Computed values

orthorhombic Nb2ZrC2 (space group No. 71); GGA-PBEsol; volume per atom: 13.8 Å³/atom